Calculated properties

We ran r2SCAN+U on Ni4TeO8 (space group C2/m) and found that its atomic volume is 11.0 Å³ per atom.